DFT results

crystal  symmetry  system  theory  remark  result
iodyl disulfate  #14  nitrogen dopant on an oxygen site, at (0.25, 0.22, 0.81) on a 4e lattice site  HSE06  -  trap level Et − Ev (1+/0) 0.81 eV; trap depth Ec − Et (1+/0) 3.52 eV; trap level Et − Ev (0/1-) 1.92 eV; trap depth Ec − Et (0/1-) 2.42 eV
BaZnP2O7  P-1  interstitial O  r2SCAN with HSE06 band edges  further charges may be stable  trap level Et − Ev (1+/0) 1.25 eV; trap depth Ec − Et (1+/0) 5.26 eV; trap level Et − Ev (0/2-) 2.88 eV; trap depth Ec − Et (0/2-) 3.62 eV